DFT results

Hf2S3O (P2_1), +2.4% biaxial strain parallel to (001)
functional: DFT (PBE)
direction-averaged hole mass mh (harmonic mean): 0.579 m0
total energy per atom referenced to zero strain: 10.91 meV atom⁻¹
mean in-plane normal stress in the tension-positive convention: 3.776 GPa

AlB5N6 (Cm), +2.4% biaxial strain parallel to (001)
functional: DFT-LDA
remark: doubtful
direction-averaged hole mass mh (harmonic mean): 1.166 m0

ScAlIn2O6 (R3), +1.2% biaxial strain in the (10-10) plane
functional: DFT (PBEsol)
remark: doubtful
direction-averaged hole mass mh (harmonic mean): 2.229 m0

Sc2GeSb2S7 (P-3m1)
functional: DFT (PBEsol)
direction-averaged hole mass mh (harmonic mean): 0.705 m0

cubic BAs
functional: DFT-LDA
direction-averaged hole mass mh (harmonic mean): 0.234 m0

Mg3NCl3 (Pm-3m)
functional: DFT (PBE)
remark: doubtful
direction-averaged hole mass mh (harmonic mean): 0.649 m0

ordered Zr0.5Ti0.5O2 (Pc), (010) in-plane biaxial strain of -3.6%, no out-of-plane cell relaxation
functional: DFT (PBEsol)
remark: doubtful
direction-averaged hole mass mh (harmonic mean): 1.971 m0

beta-Sn3N4
functional: DFT-LDA
direction-averaged hole mass mh (harmonic mean): 3.508 m0
GH: 43.77 GPa
Young's modulus (Voigt–Reuss–Hill average): 118.0 GPa
c11: 178.4 GPa
c12: 120.2 GPa
experiment: Sn3N4 (γ, spinel, Fd-3m): shear modulus 64 GPa (nanoindentation)